First-principles data

Compound, Theory, Remark, Thermochemical reaction threshold ΔE(0 K) [eV]
the gas-phase dissociative ionization e⁻ + SiMe2(NH2) → SiMe2 + NH2⁺ + 2 e⁻, CCSD(T)//ωB97X-D3(BJ), not checked against measurements, 14.52